DFT results

Task: estimate the PBEsol result for CdZnSSe [P3m1] (remark: without LO-TO splitting).
Answer: maximum zone-center phonon frequency (no LO-TO splitting) 278 cm^-1

Q: What does PBE give for a sheet of PtZrSSe3 (+1.5% biaxial strain in its plane) (remark: doubtful)?
A: The electron affinity χ is 4.88 eV.